DFT results

| formula | space group | case | theory | remark | result |
|---|---|---|---|---|---|
| I-42d MgSiAs2(001) on F-43m AlAs(100), fit 2 | - | - | r²SCAN+rVV10 | - | interfacial work of separation 2.39 J/m^2 |
| MgIrO₄ | P2₁/c | - | r2SCAN | - | unsigned quadrupole coupling constant (QCC) of Ir 636 MHz; highest-frequency Ir NQR line 318 MHz |
| Na₃Ti₂VO₆ | P1̄ | - | r²SCAN+U shifted to the HSE06 gap | - | direct optical absorption coefficient α at λ = 589 nm 16 per μm |
| FePd₉Sn₂ | P4/mmm | - | r²SCAN with spin–orbit coupling | - | MCA constant -0.44 MJ/m³; magnetic anisotropy energy (MAE) -0.51 meV per magnetic atom |
| Ag₂ZnZr₂F₁₄ | C2/m | - | r2SCAN | - | electric field gradient asymmetry η at the zinc nucleus 0.77 |
| Ba₇AuBi₂O₂ | I4/mmm | - | r²SCAN+rVV10 | - | principal EFG component Vzz at the Au site 2.31 ×10²¹ V/m²; electric field gradient asymmetry η at the gold nucleus 0.59; unsigned quadrupole coupling constant (QCC) of Au 30.6 MHz; highest-frequency Au NQR line 16.2 MHz |
| MnAuTe₄ | C2/m | - | r²SCAN+rVV10 | - | unsigned quadrupole coupling constant (QCC) of Au 297 MHz; highest-frequency Au NQR line 149 MHz |
| La2AuGe | P21/m | - | r2SCAN | - | principal EFG component Vzz at the Au site 27.8 ×10²¹ V/m²; electric field gradient asymmetry η at the gold nucleus 0.58; unsigned quadrupole coupling constant (QCC) of Au 367 MHz; highest-frequency Au NQR line 194 MHz |
| ScAu6Zn8 | R-3 | 197Au Mössbauer spectrum | r2SCAN | - | Mössbauer quadrupole splitting of gold -1.55 mm/s; principal EFG component Vzz at the Au site -14.1 ×10²¹ V/m²; electric field gradient asymmetry η at the gold nucleus 0.48 |
| YNbN2 | P63/mmc | electrons | r²SCAN with spin–orbit coupling | The undoped crystal's own electrons and holes change the coefficient by 10 μV/K or more up to 10¹⁹ per cm³ at 300 K, up to 10¹⁹ at 600 K and up to 10²⁰ at 900 K, and the second set's often at heavier doping and lower temperature too. Those values, of which some even have their sign reversed, hang on the gap, and on giving electrons and holes the same relaxation time. r2SCAN usually makes a gap too narrow. HSE06 gives these bands a gap of 0.35 eV | thermopower at 900 K for a doping level of 1e+18 cm⁻³ -6 uV/K |
| Ca3MgZn | Pm-3m | - | r2SCAN | - | unsigned quadrupole coupling constant (QCC) of Zn 6.54 MHz; highest-frequency Zn NQR line 1.96 MHz |
| NiAuSn6 | R-3 | - | r2SCAN | - | principal EFG component Vzz at the Au site 4.72 ×10²¹ V/m²; electric field gradient asymmetry η at the gold nucleus 0.00 |
| KHgPdF₆ | C2 | - | r2SCAN | - | unsigned quadrupole coupling constant (QCC) of Hg 186 MHz; highest-frequency Hg NQR line 94.4 MHz |
| AgRu2(P2O7)2 | P-1 | at 300 K | r2SCAN | - | median mean free path Λ of thermal energy carriers 2.9 nm; median velocity of the phonons responsible for heat conduction 2.0 km s⁻¹; thermal-conductivity-weighted median phonon lifetime 1.5 ps |
| α-dibismuth trimolybdenum dodecaoxide | - | Tm_Bi, Wyckoff position 4e (0.26, 0.63, 0.76), at the chemical potential limit most favorable to the defect | r²SCAN with HSE06 band edges | further charges may be stable | defect formation energy at mid-gap 0.43 eV |
| I4/mmm MoSi2(001) on Pnma Sr3GeO(010) | - | - | r²SCAN+rVV10 | this method failed a lab check: work of separation | interfacial work of separation 1.72 J/m^2 |
| VCo₂Ni₈ | C2/m | - | r²SCAN with spin–orbit coupling | - | MCA constant 0.28 MJ/m³; magnetic anisotropy energy (MAE) 0.023 meV per magnetic atom; μ₀H_a 1.0 T; magnetic hardness parameter 0.84; upper limit of the energy product 99 kJ/m³ |
| Rb₈I₄Br₃ | C2/m | - | r²SCAN+rVV10 shifted to the HSE06 gap | - | index of refraction at 22° to the a-axis for a wavelength of 589 nm 1.32; 589 nm refractive index for polarization 67° off the c-axis 1.51; b-axis refractive index at 589 nm 1.52 |
| MgTiPt | P-3m1 | - | r2SCAN | - | principal EFG component Vzz at the Pt site 11.8 ×10²¹ V/m²; electric field gradient asymmetry η at the platinum nucleus 0.00 |
| Sr3BiMn2Ti2O12 | C2/m | - | r²SCAN+U shifted to the HSE06 gap | - | direct optical absorption coefficient α at λ = 589 nm 32 per μm; theoretical maximum power conversion efficiency of a 0.5 μm thick solar cell from direct absorption 19.4 % |
| Sr₂AuGaN | P2₁/m | 197Au Mössbauer parameters | r2SCAN | - | Mössbauer quadrupole splitting of gold 3.33 mm/s; principal EFG component Vzz at the Au site 30.8 ×10²¹ V/m²; electric field gradient asymmetry η at the gold nucleus 0.34 |
| TbBi2O4Br | P4/mmm | Bi on Tb's site, in the growth that favours it most | r²SCAN with HSE06 band edges | further charges may be stable | defect formation energy at mid-gap 0.07 eV |
| CdSnP₂(101) on ZnGeAs₂(101), coincidence cell 3 | - | - | r²SCAN+rVV10 | - | interface dipole energy -0.49 eV |
| P-421m AgYTe2(001) on Pm-3m Sr3BiN(100) | - | - | r²SCAN+rVV10 with HSE06 band edges | this method missed its lab check | VBO (AgYTe₂ − Sr₃BiN) -0.83 eV; CBO (AgYTe₂ − Sr₃BiN) 0.01 eV |
| HfTe5 | Cmcm | - | r²SCAN with spin–orbit coupling | The undoped crystal's own electrons and holes change the coefficient by 10 μV/K or more up to 10¹⁹ per cm³ at 300 K, up to 10²⁰ at 600 K and up to 10²⁰ at 900 K, and the second set's often at heavier doping and lower temperature too. Those values, of which some even have their sign reversed, hang on the overlap, and on giving electrons and holes the same relaxation time. r2SCAN can close a real gap. HSE06 gives these bands a gap of 0.06 eV | Seebeck coefficient α at 900 K without doping -50 uV/K |
| tr3-calcium disilicide | - | hole transport | HSE06 with spin–orbit coupling | - | thermopower at 300 K for a doping level of 1e+18 cm⁻³ -27 uV/K; thermopower at 300 K for a doping level of 1e+19 cm⁻³ -27 uV/K; thermopower at 300 K for a doping level of 1e+20 cm⁻³ -25 uV/K; thermopower at 300 K for a doping level of 1e+21 cm⁻³ 8 uV/K |
| SrIrGa | P4/nmm | 193Ir Mössbauer parameters | r2SCAN | - | Mössbauer quadrupole splitting of iridium 3.95 mm/s; principal EFG component Vzz at the Ir site 25.6 ×10²¹ V/m²; electric field gradient asymmetry η at the iridium nucleus 0.00 |
| C₉H₉Br₂CuN₂ | C2/m | hole transport | r²SCAN with spin–orbit coupling | The undoped crystal's own electrons and holes change the coefficient by 10 μV/K or more up to 10¹⁹ per cm³ at 300 K, up to 10²¹ at 600 K and up to 10²¹ at 900 K, and the second set's often at heavier doping and lower temperature too. Those values, of which some even have their sign reversed, hang on the gap, and on giving electrons and holes the same relaxation time. r2SCAN usually makes a gap too narrow. HSE06 gives these bands a gap of 1.20 eV; The holes are so heavy that they may hop rather than move in bands, which the calculation assumes | thermopower at 300 K for a doping level of 1e+18 cm⁻³ -220 uV/K |
| monoclinic HfO2 | P21/c | Ti on Hf's site, in the growth that favours it most | r²SCAN with HSE06 band edges | further charges may be stable | charge-state 0 formation energy (EF at the VB maximum) 0.44 eV; charge-state -1 formation energy (EF at the VB maximum) 4.45 eV; charge-state -2 formation energy (EF at the VB maximum) 9.56 eV |
| iron-boron-carbon amorphous alloy (79 at.% Fe, 16 at.% B and 5 at.% C) | - | - | r2SCAN | a learned potential made the glass | elastic modulus (E) 158.641 GPa |
| Hf2CuGe4 | Cmcm | - | r²SCAN with spin–orbit coupling | The undoped crystal's own electrons and holes change the coefficient by 10 μV/K or more up to 10²¹ per cm³ at 300 K, up to 10²¹ at 600 K and up to 10²¹ at 900 K, and the second set's often at heavier doping and lower temperature too. Those values hang on the overlap, and on giving electrons and holes the same relaxation time | intrinsic Seebeck coefficient along the c axis at 300 K 5 uV/K; intrinsic Seebeck coefficient along the c axis at 600 K 7 uV/K; intrinsic Seebeck coefficient along the c axis at 900 K 7 uV/K |
| Ti₂VGa | P4/mmm | - | r2SCAN | - | Weiss temperature 68 K |